At the rev-vdW-DF2//PBE0-D3(BJ) level, the gas-phase reaction Ir(CH2CHCHCH2)Cp → Ir(CH2CHCHCH)Cp + H (remark: not checked against measurements) shows a molar reaction enthalpy at 298 K of 402.6 kJ/mol.